With r2SCAN+rVV10, we obtain for Li₃SbSe₄ (#33) an enthalpy of formation of -0.85 eV per atom.

Calculations on SSeTa (#62) with r2SCAN+rVV10 yield an enthalpy of formation of -1.08 eV per atom.

Calculations on L12 AuPd₃ with r²SCAN yield an enthalpy of formation of -0.06 eV per atom.

With r²SCAN, we obtain for CaNi₃Zn₈ (#141) an enthalpy of formation of -0.23 eV per atom.

With r²SCAN, we obtain for SiC3 (I-42d) an enthalpy of formation of 0.34 eV per atom.

With r2SCAN+rVV10, we obtain for Ca₂N₄SbSc (#91) an enthalpy of formation of -1.09 eV per atom.

Calculations on Ca₅O₁₅Ta₄ (#150) with r²SCAN yield an enthalpy of formation of -3.31 eV per atom.

With r²SCAN, we obtain for AsIr₆Mn₇Na (#129) an enthalpy of formation of -0.45 eV per atom.

Calculations on zinc thiogallate (ZnGa₂S₄) (#62) with HSE06+D3 yield an enthalpy of formation of -0.82 eV per atom.

Calculations on Co₄Mn₄Rh₄Sb₃Sn (#123) with r²SCAN yield an enthalpy of formation of -0.35 eV per atom.

With r2SCAN+rVV10, we obtain for NaS₄Ti (#15) an enthalpy of formation of -1.01 eV per atom.

With r2SCAN+rVV10, we obtain for NiTe₃ (#10) an enthalpy of formation of -0.14 eV per atom.